Simulation summary

Formula  System  Theory  Remark  Result
adsorbate-free Ru(0001)  surface Ru atom (bonded to 9 Ru, and to Co of the adsorbate; level with the adsorbate-free surface's top heavy atom; one of 3 alike) beside the adsorbed product of the step Co(C5H5)(CO)* → Co(C5H5)* + CO* (earlier: CoCp(CO)2 dissociates at its bond to CO), surface coverage 0.99 nm⁻²  r2SCAN on r2SCAN+rVV10 geometries  not fully relaxed in its magnetic state; may be in another magnetic state; the product may have lower forms  Bader charge of Ru (ground state) -0.04 e; Bader charge of Ru (with the core hole, counting its charge) -0.34 e
pristine RuAl(110)  Ru atom (bonded to 10 C) of intact adsorbed RuCp2, surface coverage 1.00 nm⁻²  r2SCAN on r2SCAN+rVV10 geometries  at best metastable, as a reacted form is lower; a charge-transfer final state, so the main line may lie higher  Bader charge of Ru (with the core hole, counting its charge) 0.34 e; adsorbate's gain of Bader electrons with the core hole (which overstates the charge transfer) 0.70